Computed values

crystal & system & theory & remark & result \\
\hline
reaction Ru(dmpd)2* → Ru(CH3C(CH)CHC(CH2)CH3)(dmpd)* + H* on Ru(10-15) precovered with 11.8 H per nm² & 1.69 nm² cell, dmpd: 2,4-dimethylpentadienyl & harmonic transition-state theory on RPBE//rev-vdW-DF2 & an adsorbed state may be short-lived; may be too fast, as any rise to the separated fragments isn't counted; the reactant is unbound in this method, so this means little & log₁₀ of the forward rate constant k$_{f}$ (s⁻¹) at 200 °C 13.0; log₁₀ of the forward rate constant k$_{f}$ (s⁻¹) at 300 °C 13.0; log₁₀ of the forward rate constant k$_{f}$ (s⁻¹) at 400 °C 13.0 \\
the reaction Rh(cyclo[CCH2CH2CHCHCH2CH2CH])* → Rh* + cyclo[CCH2CH2CHCHCH2CH2CH]* on Rh(100) & - & harmonic transition-state theory on optB88-vdW//rev-vdW-DF2 & the same calculation in rev-vdW-DF2 missed its lab check on barriers & log₁₀ of the forward rate constant k$_{f}$ (s⁻¹) at 200 °C 2.3; log₁₀ of the forward rate constant k$_{f}$ (s⁻¹) at 300 °C 4.3; log₁₀ of the forward rate constant k$_{f}$ (s⁻¹) at 400 °C 5.6; 300 °C reverse rate constant per site at unit coverages, log10(k/s⁻¹) 5.4 \\
Si$_{3}$H$_{8}$(ads) → SiH$_{3}$SiH$_{2}$SiH$_{2}$(ads) + H(ads) on WSi$_{2}$(112) (tetragonal, Si termination, Br precoverage 6.4 nm⁻²) & 1.24 nm² of surface per periodic cell & harmonic transition-state theory on RPBE//rev-vdW-DF2 & the surface itself rearranges; the layer has a lower arrangement that the search missed; the layer rearranges into a higher form than its reference, and a lower one may exist; the saddle is mainly another motion than the bond's breaking; the reactant is unbound in this method, so this means little & log₁₀ of the forward rate constant k$_{f}$ (s⁻¹) at 200 °C -9.4; log₁₀ of the forward rate constant k$_{f}$ (s⁻¹) at 300 °C -5.8; log₁₀ of the forward rate constant k$_{f}$ (s⁻¹) at 400 °C -3.2 \\
the reaction AlCl3* → AlCl2* + Cl* on Al-terminated RuAl(100) precovered with 1.9 tmm per nm² & 1.07 nm² cell, tmm: trimethylenemethane & harmonic transition-state theory on optB88-vdW//rev-vdW-DF2 & the same calculation in rev-vdW-DF2 missed its lab check on clean surfaces' barriers; the saddle has no imaginary mode on a rigid slab; the saddle is mainly another motion than the bond's breaking; may be too fast, as any rise to the separated fragments isn't counted & log₁₀ of the forward rate constant k$_{f}$ (s⁻¹) at 200 °C 1.3; log₁₀ of the forward rate constant k$_{f}$ (s⁻¹) at 300 °C 3.2; log₁₀ of the forward rate constant k$_{f}$ (s⁻¹) at 400 °C 4.6; log10(s$_{r}$) at 300 °C, with s$_{r}$ the reactive sticking coefficient without blocking by the layer 0.0 \\
decomposition of surface-bound N$_{2}$H$_{4}$ to surface-bound NH$_{2}$NH and H on Mo(110) with 1.7 coadsorbed C$_{6}$H$_{6}$ per nm² & 1.75 nm² of surface per periodic cell & harmonic transition-state theory on optB88-vdW//rev-vdW-DF2 & the same calculation in rev-vdW-DF2 missed its lab check on clean surfaces' barriers & log₁₀ of the forward rate constant k$_{f}$ (s⁻¹) at 200 °C 8.4; log₁₀ of the forward rate constant k$_{f}$ (s⁻¹) at 300 °C 9.2; log₁₀ of the forward rate constant k$_{f}$ (s⁻¹) at 400 °C 9.7; 300 °C reverse rate constant per site at unit coverages, log10(k/s⁻¹) -2.9 \\
the reaction Ni(CH2CHCH2)2* → Ni(CH2CHCH2)(CH2CCH2)* + H* on Ni-terminated δ-Ni2Si(100) (axes b < a < c) precovered with 5.7 Cl per nm² & 1.05 nm² cell & harmonic transition-state theory on r2SCAN+rVV10//rev-vdW-DF2 & the same calculation in rev-vdW-DF2 missed its lab check on clean surfaces' barriers; the layer rearranges into a higher form than its reference, and a lower one may exist; DFT didn't follow the whole path; may be too fast, as any rise to the separated fragments isn't counted & log₁₀ of the forward rate constant k$_{f}$ (s⁻¹) at 200 °C 2.3; log₁₀ of the forward rate constant k$_{f}$ (s⁻¹) at 300 °C 4.2; log₁₀ of the forward rate constant k$_{f}$ (s⁻¹) at 400 °C 5.6; log10(s$_{r}$) at 300 °C, with s$_{r}$ the reactive sticking coefficient without blocking by the layer 0.0 \\
the reaction CH3Br* → CH3* + Br* on Mo/N-terminated β-Mo2N(001) & - & harmonic transition-state theory on RPBE//rev-vdW-DF2 & a structure isn't fully relaxed & log₁₀ of the forward rate constant k$_{f}$ (s⁻¹) at 200 °C 9.1; log₁₀ of the forward rate constant k$_{f}$ (s⁻¹) at 300 °C 9.9; log₁₀ of the forward rate constant k$_{f}$ (s⁻¹) at 400 °C 10.4; 300 °C reverse rate constant per site at unit coverages, log10(k/s⁻¹) -4.0; log10 of the reaction probability per gas-surface collision at 300 °C -3.6 \\
loss of one N(CH$_{3}$)$_{2}$ ligand from Al(N(CH$_{3}$)$_{2}$)2(Cp)* to give Al(N(CH$_{3}$)$_{2}$)(Cp)* and N(CH$_{3}$)$_{2}$* on the Al/Rh termination of RhAl(110) & - & harmonic transition-state theory on r2SCAN+rVV10//rev-vdW-DF2 & the same calculation in rev-vdW-DF2 missed its lab check on barriers; an adsorbate's ring lies on the surface, and has nearly left its metal & log₁₀ of the forward rate constant k$_{f}$ (s⁻¹) at 200 °C 3.2; log₁₀ of the forward rate constant k$_{f}$ (s⁻¹) at 300 °C 5.3; log₁₀ of the forward rate constant k$_{f}$ (s⁻¹) at 400 °C 6.7 \\